{"compound": "H-terminated Si(111) (one H per surface Si atom)", "system": "etch step (*Si)GeH(OH)2 + HCl(g) → *SiH + GeHCl(OH)2(g) (HCl breaking the last Ge-Si back bond), cell area 1.15 nm²", "method": "HSE06-D3(BJ)//r2SCAN+rVV10", "remark": "its k-points omit Γ, so the gap may be too wide", "calculated electronic gap of the starting thin slab model, counting surface states [eV]": 1.85, "vacuum-referenced highest occupied eigenvalue of the slab prior to the step [eV]": -5.38, "lowest unoccupied level of the slab relative to the vacuum level before reaction [eV]": -3.52, "calculated HOMO–LUMO gap of the thin slab at the transition state, including surface states [eV]": 1.86, "calculated band gap E_g of the thin slab after reaction (surface states included, any gas-phase product removed) [eV]": 1.85, "highest occupied energy level of the slab relative to vacuum after the reaction step and removal of any gaseous product [eV]": -5.27}
{"compound": "α-cristobalite SiO2(101) with 4.9 single silanols per nm²", "system": "etch step (*CH2)SiF2(CH3) + HF(g) + NH3(g) → *CH3 + NH3(g) + SiF3(CH3)(g) (HF breaking the last Si-C back bond, with NH3 as the proton's relay), 1.63 nm² cell", "method": "HSE06-D3(BJ)//r2SCAN+rVV10", "calculated electronic gap of the starting thin slab model, counting surface states [eV]": 7.41, "vacuum-referenced highest occupied eigenvalue of the slab prior to the step [eV]": -8.80, "lowest unoccupied level of the slab relative to the vacuum level before reaction [eV]": -1.40, "calculated band gap E_g of the thin slab after reaction (surface states included, any gas-phase product removed) [eV]": 7.56, "highest occupied energy level of the slab relative to vacuum after the reaction step and removal of any gaseous product [eV]": -8.84, "lowest unoccupied orbital energy ε_LUMO of the slab relative to E_vac (post-step, any volatile product removed) [eV]": -1.28}